ZnInGaO$_{4}$ (space group R3m, No. 160), Br at the O position (Br$_{O}$), modeled as an ordered structure, defect of charge +1 at the oxygen site surrounded by 1 Ga and 3 Zn atoms by HSE06 (remark: its small supercell probably lowers the symmetry) => Br–Zn interatomic distance (3 closest Zn neighbours) 2.40 Å, radial force constant k$_{r}$ between Br and each of its 3 nearest Zn neighbours 4.9 eV/Å², distance between Br and its nearest Ga neighbour 2.53 Å, k$_{stretch}$(Br–Ga) for the nearest Ga 2.8 eV/Å²